Computed values

| Formula | System | Functional | Remark | Lowest harmonic normal-mode frequency within the band [cm⁻¹] | Highest harmonic normal-mode frequency within the band [cm⁻¹] |
|---|---|---|---|---|---|
| Si(001)-2×1 surface without adsorbates | band of the bend of GeH bonded to three Si (2 modes per cell) at the reacting site after the step PH3(g) → PH2* + H* (at the two atoms of one dimer (bare Si and bare Ge)), 2.4 nm² supercell | r2SCAN+rVV10 | the product may have lower forms | 563 | 573 |
| α-cristobalite SiO2(101) slab bearing 4.9 single silanols (≡Si-OH) per square nanometer of surface | band of the bend of OH bonded to Si (mixed with the motion of the slab's own bonds; Si-O stretch of OH bonded to Si; the higher in wavenumber of 2 such; 3 modes per cell) at the reacting site before the step O-H* + HfCl4 → O-HfCl3* + HCl, 1.6 nm² supercell | r2SCAN+rVV10 | such values missed their lab check in r2SCAN+rVV10 | 957 | 982 |